Calculated properties

Compound  Space group  System  Method  Result
ilmenite ZnSnO3  -  -3% biaxial strain parallel to (0001)  DFT-PBEsol  strain energy per atom 23.44 meV/atom; average of the two in-plane principal stresses (tension taken as positive) -11.19 GPa
AlB2N3  I-4m2, tetragonal  +1% biaxial strain parallel to (001)  SOGGA  strain energy per atom 2.577 meV/atom; average of the two in-plane principal stresses (tension taken as positive) 5.906 GPa
CdO  I4/m, tetragonal  +3.6% uniaxial strain parallel to [100]  DFT-PBEsol  strain energy per atom 3.947 meV/atom; uniaxial stress (tension positive) 2.042 GPa
Rb2SCl6  Fm-3m  -0.5% uniaxial strain along [111]  DFT-r2SCAN  strain energy per atom 0.058 meV/atom; uniaxial stress (tension positive) -0.135 GPa
Y2O2Te  I4/mmm, tetragonal  -0.8% biaxial strain parallel to (110)  DFT-r2SCAN  strain energy per atom 1.514 meV/atom; average of the two in-plane principal stresses (tension taken as positive) -1.451 GPa
RaSr2Se3  P-3m1, trigonal  +2% biaxial strain parallel to (11-20)  vdW-DF2  strain energy per atom 6.121 meV/atom; average of the two in-plane principal stresses (tension taken as positive) 1.363 GPa
ordered GaTe0.125Se0.875  P3m1, trigonal  +1.5% uniaxial strain parallel to [11-20]  PET-MAD-S 1.6+D3(BJ) (machine-learned potential)  strain energy per atom 1.491 meV/atom; uniaxial stress (tension positive) 1.237 GPa
Heusler Co2MnGa  Fm-3m, cubic  +3% uniaxial strain parallel to [111]  PET-OMat-S (machine-learned potential)  strain energy per atom 9.772 meV/atom; uniaxial stress (tension positive) 8.621 GPa
Mg2ScPd2  C2/m  +1.6% uniaxial strain along [001], other dimensions held  PET-OMAD-S (machine-learned potential)  strain energy per atom 1.714 meV/atom; uniaxial stress (tension positive) 1.905 GPa
Pb3SeTe2  Immm, orthorhombic  +1% biaxial strain parallel to (001)  DFT (LDA)  strain energy per atom 1.977 meV/atom; average of the two in-plane principal stresses (tension taken as positive) 0.984 GPa
Y2ScPt6Pd3  C2/m  +0.75% biaxial strain in the (010) plane  PET-MAD-S 1.6 (machine-learned potential)  strain energy per atom 1.354 meV/atom; average of the two in-plane principal stresses (tension taken as positive) 1.728 GPa
tetragonal SrHfO3  I4/mcm  +4.5% biaxial strain in the (100) plane  DFT-PBEsol  strain energy per atom 52.26 meV/atom; average of the two in-plane principal stresses (tension taken as positive) 12.77 GPa
rhombohedral perovskite LaCuO3  -  -1% biaxial strain parallel to (10-10)  PET-OMAD-S (machine-learned potential)  strain energy per atom 1.359 meV/atom; average of the two in-plane principal stresses (tension taken as positive) -1.676 GPa
KIrS2  R3m, rhombohedral  +1.5% uniaxial strain parallel to [0001]  MS0  strain energy per atom 1.180 meV/atom; uniaxial stress (tension positive) 1.348 GPa
AlSn3Cu2  Fmm2  -3.6% uniaxial strain along [010]  DFT-HSE06  strain energy per atom 6.800 meV/atom
GeSi7  P3m1  -1.5% biaxial strain in the (10-10) plane  GFN1-xTB (tight binding)  strain energy per atom 5.420 meV/atom; average of the two in-plane principal stresses (tension taken as positive) -2.640 GPa